polar o-phase (Pca21) HfO₂ (111) film with 5 layers of metal ions and vacuum on both sides, c is the polar axis, positive surface N-doped and negative surface F-doped, each on 1 of its O sites per 45 Å² cell / PBEsol on r2SCAN+rVV10 geometries (remark: not checked against measurements) / surface energy (mean of both faces, relative to the crystal and free HF and NH3 and H2O at 0 K): 1.4 J/m2 / energy relative to the bulk monoclinic (P21/c) phase and free HF and NH3 and H2O at 0 K: 461.2 meV per cation / energy of the crystal that it was cut from relative to the bulk monoclinic (P21/c) phase: 60.0 meV per cation / energy change from the bare film (per pair of charges put on the faces, taking up HF and NH3 and giving off H2O, negative if favorable): 0.050 eV / vacuum level at the polarization's positive face minus that at its negative face: -0.37 eV
polar o-phase (Pca21) ZrO₂ (100) film with 8 layers of metal ions and vacuum on both sides, polar axis along c, 2 H₂O adsorbed on each surface per 26 Å² cell / LDA on r2SCAN+rVV10 geometries (remark: the same calculation in r2SCAN+rVV10 missed its lab check) / surface energy (mean of both faces, relative to the crystal and free H2O at 0 K): -0.5 J/m2 / energy change from the bare film (per H2O taken up, negative if favorable): -1.786 eV
a free-standing (010) film of 8 cation layers cut from polar orthorhombic (Pca21) Hf0.5Zr0.5O2, polar axis c, Hf and Zr in alternate planes, bare / HSE06 on r2SCAN+rVV10 geometries (remark: not checked against measurements) / surface energy (mean of both faces): 1.8 J/m2 / energy relative to the bulk monoclinic (P21/c) phase: 445.4 meV per cation / energy of the crystal that it was cut from relative to the bulk monoclinic (P21/c) phase: 66.5 meV per cation / magnitude of the difference between its faces' vacuum levels: 0.00 eV
free-standing α-PbO₂-type (Pbcn) TiO₂(001) slab with 5 cation layers, bare slab, Miller indices for a 4.5 × 5.5 × 4.9 Å cell / one-shot HSE06 on r2SCAN+rVV10 orbitals and geometries (remark: not checked against measurements) / surface energy (mean of both faces): 1.2 J/m2
(201)-oriented cobalt monosilicide surface (space group P2₁3), outer planes as cut: Si/Si/Co/Co at depths of 0.0/0.3/0.4/0.6 Å / optB88-vdW//rev-vdW-DF2 (remark: not checked against measurements) / surface energy: 2.6 J/m2
substrate-free alpha-Ga₂O₃ film (R3̄c corundum) with (011̄2) orientation and 3 layers of cations, bare slab, Miller indices for a 5.0 × 5.0 × 13.4 Å cell / LDA on r2SCAN+rVV10 geometries (remark: not checked against measurements) / surface energy (mean of both faces): 1.7 J/m2 / energy relative to the bulk β (C2/m) phase: 954.9 meV per cation / energy of the crystal that it was cut from relative to the bulk β (C2/m) phase: -6.1 meV per cation / magnitude of the difference between its faces' vacuum levels: 1.27 eV
PdAl (space group P213), (110) surface, outer planes as cut: AlPd/Al/Al/AlPd at depths of 0.0/0.7/1.1/1.7 Å / optB88-vdW//rev-vdW-DF2 (remark: not checked against measurements) / surface energy (at mid-range chemical potentials): 1.8 J/m2